crystal, system, functional, remark, valence band maximum minus Fermi energy for the pristine crystal with an equal number of holes in the rigid-band picture [eV], D(EF) for rigid bands of the pure host at matched hole density [per eV per cm³]
"Be-substituted GaSb (F-43m, Ga-site dopant fraction 6.25%, dopant concentration 1.1×10²¹ cm⁻³)", "neutral dopants in a periodic supercell, lattice constants fixed at the undoped r2SCAN+rVV10 values, without SOC", r²SCAN, not checked against measurements, 0.388, 4.8e+21